Computed values

Compound, System, Theory, Remark, log₁₀ of the surface reaction probability per collision from the gas phase at 300 °C
Ir(hfac)(CO)2(ads) → Ir(hfac)(CO)(ads) + CO(ads) on Ir(111) bearing 23.0 B atoms per square nanometre, "1.61 nm² cell, hfac: hexafluoroacetylacetonate", harmonic transition-state theory on RPBE//rev-vdW-DF2, "the layer has a lower arrangement that the search missed; the surface itself rearranges; the layer rearranges into a higher form than its reference, and a lower one may exist; the search may have missed a lower arrangement of the layer; may be too fast, as any rise to the separated fragments isn't counted", -7.3